Simulation summary

LAK on r²SCAN geometries predicts that an O atom (bonded to 3 In and 1 Zn; 3.39 Å from the defect) at an O vacancy (charge 0; the missing O was bonded to 1 In, 1 Ga and 2 Zn; nearest metals Ga at 1.7 Å, Zn at 1.8 Å, Zn at 1.9 Å, In at 2.6 Å and Ga at 3.3 Å) in amorphous phase of In-Ga-Zn-O with 3:1:2 cation stoichiometry (remark: such values missed their lab check; a learned potential made the glass) has a quadrupole coupling C_Q of ¹⁷O of -2.29 MHz.
rev-vdW-DF2 gives an individual Al atom on an uncovered GaN(101̄0) substrate (remark: the same calculation in r2SCAN+rVV10 missed its lab check on barriers) a hopping diffusion barrier in the easiest direction of 0.352 eV and a hopping diffusion barrier in the second easiest direction of 1.471 eV.
a collision-limit estimate on CCSD(T)//PBE0-D3(BJ) predicts that the gas-phase reaction ZrCl3(NSi2H6) → ZrCl3 + NSi2H6 (NSi2H6: disilylamido) (remark: not checked against measurements) has a log10 of an upper bound on the high-pressure rate constant in s⁻¹ (200 °C) of -31.0, a log10 of an upper bound on the high-pressure rate constant in s⁻¹ (300 °C) of -22.2 and a log10 of an upper bound on the high-pressure rate constant in s⁻¹ (400 °C) of -16.0.
r²SCAN+rVV10 gives a w-Al₀.₆₇Sc₀.₃₃N(0001) capacitor with SrO-terminated SrMoO₃(001) electrodes under short-circuit boundary conditions (8 cation planes thick, ordered alloy with zigzag chains of the rarer cation, cubic perovskite SrMoO3 strained to fit the film, abrupt single-domain model, at the interface that the polarization points toward) (remark: not checked against measurements; an electrode reconstructed) an areal density of contacts from the film's N to the electrode's Sr of 6.0 per nm², a shortest length of contacts from the film's N to the electrode's Sr of 2.86 Å, a mean length of contacts from the film's N to the electrode's Sr of 3.07 Å, an areal density of contacts from the film's Al to the electrode's Sr of 12.1 per nm², a shortest length of contacts from the film's Al to the electrode's Sr of 3.09 Å and a mean length of contacts from the film's Al to the electrode's Sr of 3.36 Å.
ωB97M-V//r²SCAN+rVV10 gives the reaction Sn* + 4 F* + 3 Sn(acac)2(g) → Sn vacancy + SnF(acac)3(g) + 3 SnF(acac)(g) at a top Sn atom (originally bonded to 6 F) on (001) surface of SnF₄ (1.65 nm^2 surface supercell) (remark: r2SCAN+rVV10 missed its lab check on which materials etch) an overall reaction energy per atom removed of 3.41 eV.
binary-encounter-Bethe (BEB) theory on Hartree-Fock orbitals with an ωB97M-V threshold gives gaseous MoCl5(NHMe2) (name: pentachloro(dimethylamine)molybdenum) (remark: not checked against measurements; its ionization threshold is unsure; Hartree-Fock's electronic state may differ from DFT's) a total electron-impact ionization cross section at 10 eV of 0.100 Å², a total electron-impact ionization cross section at 12 eV of 0.321 Å², a total electron-impact ionization cross section at 15 eV of 2.68 Å², a total electron-impact ionization cross section at 20 eV of 8.77 Å², a total electron-impact ionization cross section at 30 eV of 17.5 Å² and a total electron-impact ionization cross section at 50 eV of 24.8 Å².
r²SCAN-D4//ωB97X-D3(BJ) predicts that the silyl-transfer reaction ZrF₄ + SiH₄ → Zr(SiH₃)F₃ + HF in the gas phase (remark: not checked against measurements) has a reaction enthalpy at 298 K of 229.7 kJ/mol.
ωB97X-D3(BJ) predicts that gaseous GeMe3(CF3) (name: trimethyl(trifluoromethyl)germane) has a Hirshfeld charge on the Ge atom of 0.39 e, a Hirshfeld charge on each methyl ligand of -0.07 e and a Hirshfeld charge on the trifluoromethyl ligand of -0.20 e.
HSE06 hybrid DFT predicts that nitrogen substituting for oxygen in amorphous InGaZnO₄ generated with a cooling rate of 3 K/ps (O site, original bond lengths 1.99 Å (Zn), 2.03 Å (In), 2.05 Å (In), Fermi energy at the CBM, relative to ½N₂ and ½O₂) (remark: a learned potential made the glass; not checked against measurements, and a related check on crystals missed; a single hole may be bound too weakly; one site in one model) has a formation energy (charge 0) of 4.64 eV.
r²SCAN on r²SCAN+rVV10 geometries predicts that a Si atom (in C4H15HfN2O3Si; bonded to H, O and 2 N) of the adsorbed product of the step Hf-O-H* + SiH(NMe2)3 → Hf-O-SiH(NMe2)2* + HNMe2 (earlier: HfCl4 binds at O-H and loses Cl as HCl, then H2O replaces the grafted group's Cl with OH, releasing HCl (three times)) on SiO₂(101) (α-cristobalite, single SiOH: 4.9 nm⁻²) (θ = 0.61 nm⁻²) (remark: the product may have lower forms) has a Bader charge of Si (ground state) of 2.98 e, a Bader charge of Si (with the core hole, counting its charge) of 2.81 e and an adsorbate's gain of Bader electrons with the core hole (which overstates the charge transfer) of 0.10.
r²SCAN + Boltzmann transport with a constant mean free path gives intermetallic LuIrSn [P6̄2m, #189] (structure optimized with r2SCAN) (remark: not checked against measurements) a transverse orbital magnetoresistance Δρ/ρ (averaged over three axes, with field times mean free path at 100 T nm) of 1.5 %, a transverse orbital magnetoresistance Δρ/ρ (averaged over three axes, with field times mean free path at 1000 T nm) of 33 %, a longitudinal orbital magnetoresistance Δρ/ρ (averaged over three axes, with field times mean free path at 100 T nm) of 0.73 % and a longitudinal orbital magnetoresistance Δρ/ρ (averaged over three axes, with field times mean free path at 1000 T nm) of 14 %.
DD-RSH-CAM gives Al on Sc's site in cubic Sc2O3 [Ia-3] (on the 8a site with 6 O neighbours at a mean 2.12 Å) (remark: a further charge may be stable) a lowest stable charge of 0.00 e.
PBE0-D3(BJ)/SMD//B3LYP-D4 predicts that the reaction between CH₃COOH and SiF₂(OSiH₃)₂ in aqueous solution giving SiF₂(OSiH₃)(OC(O)(CH₃)) and SiH₃(OH) (solutes in molecular (undissociated) form, 1 M in pure water, implicit solvation only) (remark: checked against only a few measurements) has a Gibbs energy of reaction at 25 °C of 42.8 kJ/mol.
rev-vdW-DF2 gives the reaction CH3I* → CH3* + I* on Co(0001) (remark: not checked against measurements) a reaction energy (each species adsorbed separately) of -1.64 eV.
rev-vdW-DF2//r²SCAN+rVV10 gives the reaction AsH3(g) → AsH2* + H* (dissociative adsorption) at the two atoms of one dimer (bare Ge and bare Ge) on clean Ge(001)-2×1 (2.56 nm² cell) (remark: r2SCAN+rVV10 missed its lab check on barriers) an activation barrier (from the adsorbed state) of 0.72 eV, a transition-state energy (relative to the separated reactants) of 0.10 eV and a reverse barrier of 1.49 eV.
HSE06 on r²SCAN geometries gives a Zn atom (bonded to 4 O; 2.72 Å from the defect) at interstitial H (charge -1; as a hydroxyl; nearest metals Zn at 2.4 Å, Zn at 2.4 Å, Zn at 2.6 Å, Zn at 2.6 Å and Zn at 2.7 Å) in a-GaZnO (Ga:Zn = 1:5) (remark: such values missed their lab check; a learned potential made the glass; metals trap two of the electrons, and in HSE06 such forms are almost never as stable as charge +1; includes a lasting rearrangement of the glass) a quadrupole coupling C_Q of ⁶⁷Zn of 17.7 MHz.
RPBE//rev-vdW-DF2 gives loss of H from cyclo[C(C(C)(CH₃))CHCHC(CH₂)CHCH]* to the surface, giving cyclo[C(C(C)(CH₃))CHCHC(CH)CHCH]* + H*, on Ru(101̄1) (remark: not checked against measurements) a reaction energy (each species adsorbed separately) of 0.01 eV.
transition-state theory on optB88-vdW//r²SCAN+rVV10 gives MoO2Cl2 adsorbed on a full inhibitor layer of HCOOH (bound by HCOOH + NH2* → CHO2* + NH3; 4.3 per nm²) on amorphous Si₃N₄ surface with 4.3 NH₂ nm⁻² and 4.3 NH nm⁻² (simulation cell cross-section 1.16 nm²) (remark: not checked against measurements; one patch of a glass that a learned potential made; the slab has a lower form; with estimated vibrations) a Arrhenius activation energy of molecular desorption (400 °C) of 0.81 eV, a log10 of the rate constant of molecular desorption in s⁻¹ (250 °C) of 9.5, a log10 of the rate constant of molecular desorption in s⁻¹ (400 °C) of 11.3 and a log10 of the rate constant of molecular desorption in s⁻¹ (550 °C) of 12.3.
transition-state theory on RPBE with r²SCAN+rVV10's prefactor predicts that a lone iridium adatom at an A step on Ir(111) whose edge has copper in every second site (remark: the same calculation in r2SCAN+rVV10 missed its lab check on barriers; the added element's arrangement is assumed) has a rate per path of descending the step by a hop (25 °C) of 8.4e-07 s⁻¹, a rate per path of descending the step by a hop (100 °C) of 0.0043 s⁻¹, a rate per path of descending the step by a hop (250 °C) of 72 s⁻¹ and a rate per path of descending the step by a hop (400 °C) of 16000 s⁻¹.
ωB97M-V//ωB97X-D3(BJ) predicts that gaseous CuCl(NH2)⁺ (rearranged, cation of: amidochlorocopper) has a ground-state spin multiplicity of 1.
LAK on r²SCAN geometries predicts that an O atom (bonded to 1 In and 2 Ga; 2.78 Å from the defect) at interstitial H (charge -1; as H on metal; nearest metals Zn at 1.8 Å, In at 1.9 Å, Zn at 2.8 Å, Ga at 3.0 Å and Zn at 3.2 Å) in amorphous In-Ga-Zn oxide (In:Ga:Zn = 1:2:1) (remark: such values missed their lab check; a learned potential made the glass; usually not the lowest form at this charge; includes a lasting rearrangement of the glass) has a quadrupole coupling C_Q of ¹⁷O of 3.50 MHz.
unimolecular rate theory on ωB97M-V//PBE0-D3(BJ) predicts that gaseous Al(C2H5)2Br (N₂ bath gas at 100 Pa, reactant at 10 Pa) (remark: this method missed its lab check on main-group rates) has a log10 of the total one-step unimolecular decomposition rate in s⁻¹ (100 °C) of -7.1, a log10 of the total one-step unimolecular decomposition rate in s⁻¹ (200 °C) of -2.8, a log10 of the total one-step unimolecular decomposition rate in s⁻¹ (300 °C) of 0.0, a log10 of the total one-step unimolecular decomposition rate in s⁻¹ (400 °C) of 2.0 and a temperature at which the total one-step unimolecular decomposition rate reaches 0.01 s⁻¹ of 225 °C.
RPBE + transition-state theory with r²SCAN vibrations predicts that Al3Ni [Pnma] (0.2 at.% excess Al) (remark: the same calculation in r2SCAN missed its lab check on diffusion in compounds; leaves out a mechanism that could be faster; a lower path may exist) has a Arrhenius activation energy at 300 °C of the net-transport (not tracer) diffusivity of Ni (along b) of 2.06 eV, a log10 of the net-transport (not tracer) diffusivity of Ni in cm²/s at 100 °C (along b) of -30.3, a log10 of the net-transport (not tracer) diffusivity of Ni in cm²/s at 300 °C (along b) of -20.6 and a log10 of the net-transport (not tracer) diffusivity of Ni in cm²/s at 400 °C (along b) of -17.9.
HSE06 hybrid DFT predicts that Zr-site Ag (Ag_Zr) in tetragonal zirconium dioxide (chemical potentials referenced to the elemental phases) (remark: a hybrid suits this metal reservoir poorly; not checked against measurements) has a formation energy with Fermi level in mid gap of 10.88 eV, a most stable charge with Fermi level in mid gap of -3 e, a formation energy with Fermi level at valence band top (charge +1) of 12.91 eV, a formation energy with Fermi level at valence band top (charge 0) of 14.10 eV, a formation energy with Fermi level at valence band top (charge -1) of 15.32 eV and a formation energy with Fermi level at valence band top (charge -2) of 17.08 eV.
ωB97M-V//PBE0-D3(BJ) gives the gas-phase reaction SiH3(NsBu2) + H2O → SiH2(NsBu2)(OH) + H2 a reaction enthalpy at 298 K of -98.0 kJ/mol, a Gibbs energy of reaction at 298 K and 1 bar of -85 kJ/mol, a Gibbs energy of reaction at 500 K and 1 bar of -77 kJ/mol and a Gibbs energy of reaction at 700 K and 1 bar of -70 kJ/mol.
r²SCAN+rVV10 predicts that the ligand transfer F* + HI → I* + HF, which hands I to a top Ga atom (originally bonded to 3 F and 2 O) on fluorinated β-Ga2O3(010), with 11.6 F per nm² (1.37 nm² cell) (remark: the surface is metastable, as it has a lower form) has a zero-point correction to the adsorption energy before reaction of 0.05 eV.
r²SCAN with semicore states predicts that an O atom (bonded to 2 In and 2 Zn at 1.89 to 2.17 Å) in amorphous phase of In-Ga-Zn-O with 4:1:1 cation stoichiometry (defect-free, melt-quenched sample 1) (remark: such values missed their lab check; a learned potential made the glass) has a quadrupole coupling C_Q of ¹⁷O of 2.44 MHz.
transition-state theory on HSE06-D3(BJ)//r²SCAN+rVV10 gives the reaction Si-H* + HfCp(NMe2)3 → Si-Hf(C5H5)(NMe2)2* + HNMe2 (HfCp(NMe2)3 = (cyclopentadienyl)tris(dimethylamido)hafnium) on Si(100)-(2×1), with one H on each dimer atom (1.18 nm² cell, gas at 10 Pa) (remark: r2SCAN+rVV10 missed its lab check on sticking probabilities) a log10 of the net rate per site in s⁻¹, ignoring competing reactions (150 °C) of 0.0, a log10 of the net rate per site in s⁻¹, ignoring competing reactions (250 °C) of -0.5, a log10 of the net rate per site in s⁻¹, ignoring competing reactions (350 °C) of -0.8 and a log10 of the net rate per site in s⁻¹, ignoring competing reactions (450 °C) of -0.9.
DFT (PBEsol) gives a substitutional S impurity (S_C) in C (carbon) [Fd3̄m, #227] (charge state +2) (remark: from a small supercell, whose images affect the defect strongly) an on-site force constant of S (in any direction) of 47.1 eV/Å².
ωB97M-V//ωB97X-D3(BJ) gives the gas-phase dissociation SiH2(NsBu2)⁻ → SiH2⁻ + NsBu2 (remark: not checked against measurements) a dissociation energy at 0 K of 3.04 eV.
transition-state theory on optB88-vdW//r²SCAN+rVV10 (no better than guessing on published processes) gives the initial uptake of (cyclopentadienyl)tris(dimethylamido)hafnium after the inhibitor acetic acid (100 Pa; a layer with a one-molecule gap in each cell wherever it stays) on bare Cu(111) as against amorphous SiO₂ with 4.1 × 10¹⁴ OH/cm² (10 Pa precursor partial pressure) (remark: r2SCAN+rVV10 missed its lab check on sticking probabilities; first steps on ideal surfaces, not a film's selectivity; one patch of a glass that a learned potential made; the slab has a lower form; this approach missed its lab check on selectivity; uptake on Cu(111) is rough; uptake on SiO2 is rough) a log10 of the uptake rate on Cu(111) over that on SiO2 (150 °C) of -8.0.
DFT (PBEsol) gives off-center H on Cu's site in CuAl2 [I4/mcm] (remark: not checked against measurements) a formation energy relative to that of H's most stable site (extreme Cu-rich limit, where a native defect costs no energy) of 1.32 eV, a formation energy relative to that of H's most stable site (extreme Al-rich limit, where a native defect costs no energy) of 0.44 eV and a formation energy relative to that of H's most stable site (chemical potentials midway between their two extremes) of 0.88 eV.